DFT results

When a surface Ta atom (bonded to 5 N, and to O of the adsorbate; 0.1 Å below the adsorbate-free surface's top heavy atom; one of 4 alike) beside intact adsorbed RuO4 on bare, distorted (100) surface of cubic TaN (coverage 0.65 per nm²) is calculated with RPBE ΔSCF on r²SCAN+rVV10 geometries (remark: its lab check passed, but had no case like this; the thin slab distorts; the surface is metastable, as it has a lower form; partly dissociated, with a bond stretched by over 18%; may be in another magnetic state; the slab is probably too thin, so it may be 0.4 eV off; a bond of the surface opens), the core-level Ta 4f7/2 binding-energy shift (relative to the substrate's own line) is 0.34 eV.
When a Ta atom (bonded to 5 N) of intact adsorbed Ta(NMe2)5 on bare alpha-Al$_{2}$O$_{3}$ (0001) (coverage 0.73 per nm²) is calculated with HSE06 ΔSCF on r²SCAN+rVV10 geometries (remark: not checked against measurements; partly dissociated, with a bond stretched by over 18%; at best metastable, as a reacted form is lower; less sure for a transition metal in a compound), the core-level Ta 4f7/2 binding-energy shift (relative to Ta bonded to 5 N in gaseous Ta(NMe2)5) is 1.41 eV.